DFT results

monoclinic CoGeSiZr in Pm, #6 was studied in PW91 (remark: doubtful: it includes the strain energy of another functional's geometry), where its formation energy equals -0.36 eV per atom.